c-BN, Mn substitutional on B (Mn_{B}), total spin moment of 1 μB in the +1 charge state and 2 μB in the 0 charge state, with a metastable structure in the 0 charge state / r2SCAN (remark: a lower electronic state was found) / mass-weighted lattice relaxation ΔQ between the +1 and 0 charge states: 1.35 amu^½ Å / largest single-atom relaxation between charge states +1 and 0: 0.14 angstrom
W(110)-(2×1)-O (θ = 1/2, 3-fold hollow sites), N atom (in C6H14N; bonded to 2 C, and to 2 W of the surface) of the adsorbed product of the step SiH3(NiPr2) → SiH3* + NiPr2*, at a coverage of 0.88/nm² / r²SCAN on r²SCAN+rVV10 geometries (remark: the product may have lower forms) / ground-state QTAIM charge of N: -1.16 e / Bader charge on core-ionised N, counting the hole's positive charge: -1.15 e / increase in the adsorbate's Bader electron population with the core hole (an overestimate of the charge transfer): 0.63